First-principles data

We ran r2SCAN+rVV10 on yttrium-doped Hf$_{0.5}$Zr$_{0.5}$O$_2$ in the polar Pca2_1 phase, Y on 6.25% of cation sites with compensating V_O on 1.56% of O sites ((111) film, ε$_{xx}$ = ε$_{yy}$ = +3%, single SQS cell (Hf$_{15}$Zr$_{15}$Y$_2$O$_{63}$)) and found that its density is 7.767 g/cm^3 and its effective phonon frequency of the polar modes is 255 1/cm. When the reaction AlCpI2* → AlCpI* + I* on Al/Rh-terminated RhAl(110) is calculated with r2SCAN+rVV10//rev-vdW-DF2 (remark: the same calculation in rev-vdW-DF2 missed its lab check; the barrier may be far too high, as the path may not begin at the reactant's lowest pose; no saddle, as the path falls straight to the products; further bonds break past the saddle), the forward barrier on the proposed reaction coordinate, measured from the adsorbed reactant is 0.65 eV and the E$_{max}$(proposed path) − E(gas-phase reactant) is -2.85 eV.